Relaxed structures from a DFT study of the gas-phase protolysis SiCl(CH3)2(OH) + H2O → SiCl(CH3)(OH)2 + CH4

They can include metastable forms and fragments. Learned potentials proposed many of the starting structures.

A free molecule (2 C, 1 Cl, 7 H, 1 O and 1 Si atoms, singlet), relaxed in ωB97X-D3(BJ):
12
pbc="F F F"
C -1.492 -0.397 0.683
H -1.953 0.135 1.529
H -2.158 -0.304 -0.189
H -1.409 -1.462 0.947
Si 0.17 0.314 0.301
C 1.063 -0.568 -1.065
H 0.479 -0.521 -1.998
H 2.049 -0.116 -1.249
H 1.22 -1.627 -0.805
O -0.058 1.909 -0.036
H 0.719 2.471 -0.103
Cl 1.37 0.165 1.985

A free molecule (1 C, 1 Cl, 5 H, 2 O and 1 Si atoms, singlet), relaxed in ωB97X-D3(BJ):
10
pbc="F F F"
C -0.031 0.984 -1.019
H -0.071 2.015 -0.634
H -0.898 0.823 -1.676
H 0.888 0.868 -1.614
Si -0.035 -0.221 0.372
O 0.051 -1.788 -0.103
H -0.77 -2.286 -0.145
O 1.24 0.119 1.33
H 1.428 -0.482 2.058
Cl -1.802 -0.032 1.431

The reactants' complex (2 C, 1 Cl, 9 H, 2 O and 1 Si atoms, singlet), relaxed in ωB97X-D3(BJ):
15
pbc="F F F"
C -1.984 -0.645 1.036
H -2.262 0.081 1.815
H -2.788 -0.67 0.283
H -1.906 -1.641 1.497
Si -0.387 -0.161 0.241
C 0.238 -1.383 -1.006
H -0.484 -1.486 -1.832
H 1.198 -1.046 -1.427
H 0.39 -2.372 -0.548
O -0.54 1.346 -0.365
H 0.293 1.765 -0.645
Cl 1.078 -0.107 1.746
O 2.2 1.978 -0.586
H 2.323 1.508 0.253
H 2.629 2.833 -0.463
